Computed values

Calculations on AlZrNi2In (space group Cmmm) with LDA (remark: doubtful: the average over energy may be far from the value at the Fermi level itself, and can even change the other way) yield a density of states within about 0.4 eV of the Fermi energy of 0.597 states/eV per atom.